Li2PdF4 (P21/c)
functional: r²SCAN
hole mass (along a): 0.56 m_e
hole mass (normal to the ab plane): 17 m_e

TlCrVCl<sub>6</sub> (P-31c)
functional: r2SCAN+U+rVV10
hole mass (in the ab plane): 13 m_e
hole mass (along c): 3.5 m_e

YCuTe<sub>2</sub> (P2/m)
functional: r2SCAN+rVV10
hole mass (at 4° from the normal to the bc plane): 0.29 m_e
hole mass (along b): 0.54 m_e
hole mass (at 4° from c): 0.59 m_e

CaCu<sub>2</sub>F<sub>8</sub> (I422)
functional: r²SCAN
hole mass (in the ab plane): 5.1 m_e
hole mass (along c): 36 m_e

KP<sub>15</sub> (P-1)
functional: r2SCAN+rVV10
hole mass (at 7° from [1−10]): 1.7 m_e
hole mass (at 11° from [111]): 5.4 m_e
hole mass (at 13° from [10−1]): 11 m_e

Sc(NH3)Br3 (P-1)
functional: r2SCAN+rVV10
hole mass (at 5° from a): 0.61 m_e
hole mass (at 7° from [01−1]): 2.9 m_e
hole mass (at 13° from [1−1−1]): 23 m_e

Ba2SnAs2 (P21/c)
functional: r2SCAN+rVV10
hole mass (along [101]): 0.93 m_e
hole mass (along b): 1.3 m_e
hole mass (at 8° from [10−1]): 1.5 m_e

Cs<sub>2</sub>CdSnO<sub>4</sub> (I-4)
functional: r²SCAN
hole mass (in the ab plane): 5.2 m_e
hole mass (along c): 3.5 m_e